{"formula": "Cu2As", "sg": "No. 38", "case": "NSP calculation", "xc": "r2SCAN+rVV10", "ΔEf [eV/atom]": 0.09}
{"formula": "VH2", "sg": "I4/mmm", "xc": "DFT (r2SCAN)", "K0 [GPa]": 124}
{"formula": "GeNb2O5", "sg": "P1", "xc": "DFT (r2SCAN)", "volume [A^3/atom]": 14.9}
{"formula": "Zr2PNO5F6", "sg": "No. 109", "xc": "hybrid DFT (HSE06)", "theoretical minimum vertical gap between the valence and conduction bands [eV]": 2.85, "theoretical electronic band gap Eg with SOC included [eV]": 2.84}
{"formula": "NiRuTaO6", "sg": "No. 65", "xc": "r2SCAN+U", "ΔEf [eV/atom]": -1.98}
{"formula": "Ta2Ni8Cu2Zn5Al3", "sg": "No. 123", "xc": "DFT (r2SCAN)", "volume [A^3/atom]": 12.5}
{"formula": "MgB2C6", "sg": "No. 64", "xc": "DFT (r2SCAN)", "density [g/cm^3]": 2.24, "cohesive energy Ec [eV/atom]": 6.69}
{"formula": "ZnGaSe2", "sg": "No. 58", "xc": "r2SCAN+rVV10", "net spin moment [Bohr magnetons per atom]": 0.00}